DFT results

| crystal | space group | functional | result |
|---|---|---|---|
| K2AgZnCl5 | Cmc2_1 | r2SCAN+rVV10 | ⟨q_Bader⟩(K) 0.85 e; ⟨q_Bader⟩(Ag) 0.58 e; ⟨q_Bader⟩(Zn) 1.18 e; ⟨q_Bader⟩(Cl) -0.69 e |
| C14H14Br2N4Pb | P2/c | r2SCAN+rVV10 | ⟨q_Bader⟩(Pb) 1.23 e; ⟨q_Bader⟩(C) 0.24 e; ⟨q_Bader⟩(N) -1.07 e; ⟨q_Bader⟩(H) 0.07 e; ⟨q_Bader⟩(Br) -0.65 e |
| CaNiRuAs2 | I-4m2 | r2SCAN meta-GGA | ⟨q_Bader⟩(Ca) 1.44 e; ⟨q_Bader⟩(Ni) 0.05 e; ⟨q_Bader⟩(Ru) -0.22 e; ⟨q_Bader⟩(As) -0.63 e |
| Y3NiB7 | Cmcm | r2SCAN meta-GGA | ⟨q_Bader⟩(Y) 1.61 e; ⟨q_Bader⟩(Ni) 0.15 e; ⟨q_Bader⟩(B) -0.71 e |
| La2AgGeSe5 | Cmc21 | r2SCAN+rVV10 | ⟨q_Bader⟩(Ag) 0.34 e; ⟨q_Bader⟩(La) 1.85 e; ⟨q_Bader⟩(Ge) 0.83 e; ⟨q_Bader⟩(Se) -0.98 e |
| MgAg2In2 | P-3m1 | r2SCAN meta-GGA | ⟨q_Bader⟩(Mg) 1.54 e; ⟨q_Bader⟩(Ag) -0.90 e; ⟨q_Bader⟩(In) 0.12 e |
| AgTeSe2 | I4/mmm | r2SCAN meta-GGA | ⟨q_Bader⟩(Ag) 0.32 e; ⟨q_Bader⟩(Te) 0.26 e; ⟨q_Bader⟩(Se) -0.29 e |
| YSc2Ag | P4mm | r2SCAN meta-GGA | ⟨q_Bader⟩(Y) 0.92 e; ⟨q_Bader⟩(Ag) -1.77 e |